Simulation summary

r²SCAN predicts that Co2CaB2N (space group No. 139) has a magnetization M of 0.00 μB per atom.
r²SCAN predicts that Fe (space group No. 227) has a magnetization M of 2.71 μB per atom. Experiment gives Fe (bcc, Im-3m) a saturation moment per atom of 2.2 μB.
r²SCAN gives CsNpPuO6 (space group C2/m) a magnetization M of 0.33 μB per atom.
r²SCAN predicts that AuCuNi (space group No. 63) has a magnetization M of 0.09 μB per atom.
r²SCAN predicts that Ti4VH10 (space group I4/m) has a magnetization M of 0.17 μB per atom.
r²SCAN+rVV10 gives PaAgTlTe3 (space group No. 63) a magnetization M of 0.00 μB per atom.
r²SCAN+U gives MnMoF6 (space group R-3) a magnetization M of 0.38 μB per atom.
r²SCAN gives Ca8SnGe2 (space group C2/m) a magnetization M of 0.12 μB per atom.
r²SCAN gives AgF3 (space group No. 204) a magnetization M of 0.00 μB per atom.
r²SCAN gives Sn2IrCoLa (space group No. 129) a magnetization M of 0.00 μB per atom.
r²SCAN+U+rVV10 predicts that VKI4 (space group No. 2) has a magnetization M of 0.00 μB per atom.
r²SCAN predicts that Sc3CrC3 (space group Cmcm) has a magnetization M of 0.08 μB per atom.
r²SCAN gives In2CuIr2FeTi2 (space group No. 115) a magnetization M of 0.00 μB per atom.
r²SCAN predicts that In2Sc2Ca (space group No. 127) has a magnetization M of 0.00 μB per atom.
r²SCAN+rVV10 predicts that Pu2Br5 (space group No. 11) has a magnetization M of 1.57 μB per atom.
r²SCAN+U predicts that LiCu2UCl8 (space group P-1) has a magnetization M of 0.08 μB per atom.